Calculated properties

Q: What does PBE give for ordered AlIn0.5Ga0.5O3 (R3)?
A: The mixing enthalpy with respect to R3 In3GaO6 and R3 Al3GaO6 is 35.46 meV per atom.

Task: estimate the PBEsol+D3 result for an As-on-Se substitution (As_Se) (next to 3 Cd and 3 Sn) in SnCd2Se2Te (P3m1) (1 in 8).
Answer: mean density of states in a window of roughly ±0.4 eV centred on EF 0.199 states/eV per atom

Task: estimate the optB88-vdW result for Ga2AlSb3 (Imm2) (remark: doubtful: it includes the strain energy of another functional's geometry).
Answer: E_form -0.18 eV atom⁻¹

Q: What does PBE give for a (110) slab of InAs (about 9 Å thick)?
A: The calculated bandgap energy is 0.87 eV.

Task: estimate the PBE+D3(BJ) result for AlInB6N4P4 (Pm).
Answer: cell volume per atom 12.9 Å^3/atom

Q: What does PBEsol+D3 give for a Cd-on-In substitution (Cd_In) (site 1 of 2) in InGa2N3 (P3m1) (1 in 6) (remark: doubtful: it includes the strain energy of another functional's geometry)?
A: The ΔE_sub is 1.97 eV.

Q: What does HSE06@PBE give for the (100) surface plane of ordered In0.5Ga0.5P (Pmn2_1) (4.0 Å film)?
A: The E_vac − E_VBM is 5.94 eV.

Task: estimate the PBEsol result for ZrGeSi4N8 (C2/m).
Answer: bulk modulus B 251 GPa

Task: estimate the AM05 result for the (001) surface of Au2Ni3Sn2 (C2/m) (5.0 Å film).
Answer: work function φ 4.15 eV

Task: estimate the PBE+D3(BJ) result for 3R-MoSSe.
Answer: calculated Eg^dir 1.670 eV

Q: What does PBEsol give for the (001) surface plane of TiN (10.6 Å film)?
A: The mean density of states in a window of roughly ±0.2 eV centred on EF is 0.429 states/eV per atom.

Q: What does PET-OMAD-S (machine-learned potential) give for TiMoN2 (P-6m2)?
A: The E_form is -1.24 eV atom⁻¹.